Compound & Space group & Theory & Lowest optical phonon at the zone centre (negative if imaginary) [cm⁻¹] \\
\hline
Sn3As2SeS5 & P1 & PET-OMAD-S (machine-learned potential) & 45.26 \\